Calculated properties

## monoclinic TlLiNaF5 (space group C2/c, monoclinic)
r2SCAN results
electron mass (at 4° from c): 0.78 m_e
electron mass (at 4° from the normal to the bc plane): 0.86 m_e
electron mass (along b): 0.94 m_e

## Cs2IF (space group P4/nmm)
r2SCAN+rVV10 results
electron mass (in the ab plane): 0.38 m_e
electron mass (along c): 0.51 m_e

## rhombohedral PuLa3Rb4O8 (space group R-3m, rhombohedral)
r2SCAN results
electron mass (in the ab plane): 0.98 m_e
electron mass (along c): 0.93 m_e

## LiGeSbSe3 (space group P3m1)
r2SCAN results
electron mass (in the ab plane): 0.21 m_e
electron mass (along c): 4.4 m_e

## triclinic C20H14N4O4 (space group P-1, triclinic)
r2SCAN+rVV10 results
electron mass (at 13° from [1−1−1]): 1.3 m_e
electron mass (at 9° from [11−1]): 4.7 m_e
electron mass (at 19° from [101]): 24 m_e

## triclinic C24H27N3O8SZn (space group P1, triclinic)
r2SCAN+rVV10 results
electron mass (along a): 3.5 m_e
electron mass (at 5° from [01−1]): 26 m_e

## Sc2Ti2O7 (space group C2/m)
r2SCAN results
electron mass (normal to the bc plane): 2.8 m_e
electron mass (along b): 5.3 m_e
electron mass (along c): 9.3 m_e

## hexagonal BeLiSb (space group P6_3mc, hexagonal)
r2SCAN results
electron mass (in the ab plane): 0.26 m_e
electron mass (along c): 1.4 m_e

## K2CdCr2O8·2H2O (space group P-1)
r2SCAN results
electron mass (at 5° from [110]): 2.9 m_e
electron mass (at 8° from [101]): 6.0 m_e
electron mass (at 11° from [1−1−1]): 8.4 m_e

## C3H6BiI2NS2 (space group C2/c)
r2SCAN+rVV10 results
electron mass (at 17° from c): 0.97 m_e
electron mass (at 17° from the normal to the bc plane): 5.3 m_e
electron mass (along b): 5.8 m_e

## tetragonal BaGe2P2 (space group P4_2mc, tetragonal)
r2SCAN results
electron mass (in the ab plane): 0.30 m_e
electron mass (along c): 0.54 m_e

## BaCaAs2 (space group P-6m2)
r2SCAN+rVV10 results
electron mass (in the ab plane): 0.78 m_e
electron mass (along c): 0.10 m_e

## orthorhombic Sr6FeC2N7 (space group P2_12_12, orthorhombic)
r2SCAN results
electron mass (along a): 1.1 m_e
electron mass (along c): 1.2 m_e
electron mass (along b): 3.2 m_e

## monoclinic OsTlNaCl6 (space group C2, monoclinic)
r2SCAN+rVV10 results
electron mass (at 21° from [10−1]): 9.0 m_e
electron mass (at 17° from [101]): 11 m_e
electron mass (along b): 12 m_e

## tetragonal TiAg4S4 (space group I-42m, tetragonal)
r2SCAN results
electron mass (in the ab plane): 1.0 m_e
electron mass (along c): 4.1 m_e

## BaSrS2 (space group P4/mmm)
r2SCAN+rVV10 results
electron mass (in the ab plane): 0.40 m_e
electron mass (along c): 0.52 m_e